{"compound": "Ga₃AsTeSe₂(221) surface", "space_group": "#8", "method": "r2SCAN+rVV10", "surface energy [J m⁻²]": 0.58}